Simulation summary

CaV2O6 (space group Fm-3m) / PBE / E_form -2.4 eV atom⁻¹; vs experiment: CaV2O6 (C2/m): formation enthalpy = -2329.3 kJ/mol, or -2.6824 eV/atom (single crystal, 298 K)